Task: estimate the r²SCAN+rVV10//PBE0-D3(BJ) result for the gas-phase reaction AlH3 → AlH + H2 (remark: the same calculation in ωB97M-V missed its lab check).
Answer: reaction enthalpy at 298 K 139.1 kJ/mol

Q: What does DFT (r2SCAN) give for GaAs (F-43m) (sheared along [11-2] on the (111) plane with hydrostatic pressure held at 4 GPa, remaining stresses relaxed, stress and strain referenced to the hydrostatically compressed crystal)?
A: The distance between the Ga-As neighbours that the load stretches most (at 0% shear strain) is 2.415 Å, the distance between the Ga-As neighbours that the load stretches most (at 1.4% shear strain) is 2.418 Å, the distance between the Ga-As neighbours that the load stretches most (at 3.5% shear strain) is 2.422 Å, the distance between the Ga-As neighbours that the load stretches most (at 7% shear strain) is 2.428 Å, the distance between the Ga-As neighbours that the load stretches most (at 10.5% shear strain) is 2.434 Å and the distance between the Ga-As neighbours that the load stretches most (at 14% shear strain) is 2.441 Å.